- amorphous Fe₅₆Ta₁₆B₁₅Y₁₃ alloy: r²SCAN (remark: a learned potential made the glass; the density missed its lab check) mean coordination by solid-angle shells 11.650, mean bond length by solid-angle shells 2.684 Å
- amorphous Co₇₃Hf₁₃Mo₈B₆ alloy: r²SCAN (remark: a learned potential made the glass; the density missed its lab check) mean coordination by solid-angle shells 12.300, mean bond length by solid-angle shells 2.586 Å